According to HSE06, lithium at a substitutional site (Li(Cr)) (14-fold site) in A15 chromium (1 in 32) has a substitution energy E_sub of 2.5 eV.

According to PBEsol, a neutral zirconium monovacancy (V(Zr)) in ZrCoNiZn (space group F-43m) (32-atom cell) has an average DOS within approximately ±0.4 eV of the Fermi level of 0.752 states/eV per atom.

According to SCAN, PbBiSbO6 (space group P312) has a volume of 15 Å^3/atom.

According to MACE-MPA-0 (machine-learned potential), Hf substituting for Fe in Ru2FeAl (space group R-3m) (1 in 8) has a substitution energy E_sub of -2.2 eV.

At the r2SCAN+rVV10 level, WMoS2Te2 (space group Pm) shows a hole effective mass (harmonic mean over directions) of 1.127 m_0.

At the HSE06 level, a neutral boron monovacancy (V(B)) in InBPAs (space group Pmm2) (32-atom cell) shows an average DOS within approximately ±0.4 eV of the Fermi level of 0.199 states/eV per atom.

At the HSE06 level, nitrogen-site phosphorus (P(N)) (site 2 of 2) in magnesium cyanamide (space group Pnma) (1 in 16) shows a lattice parameter a of 11.30 angstrom, a lattice parameter b of 3.300 angstrom, a c-axis length of 4.829 angstrom, an average nearest-neighbor distance at the doped site of 1.617 angstrom and a change in average atomic volume of 6.006 %.

According to r2SCAN+SOC, neutral molybdenum on the platinum site (Mo(Pt)) in Mo2RhPt (space group P4/mmm) (32-atom cell, from the pure elements) (remark: doubtful: it includes the strain energy of another functional's geometry) has a defect formation energy of 1.5 eV.